Calculations on Bi2TeO6 in Aea2 (+1.5% biaxial strain in the (001) plane) with r²SCAN yield a lattice parameter along the a axis of 5.465 Å, a lattice parameter b of 16.95 Å, a c lattice constant of 5.356 Å, a theoretical density of 8.590 g/cc, a mean NN distance of 2.048 Å and a shortest center-to-vertex distance in the O coordination polyhedron of 1.877 Å.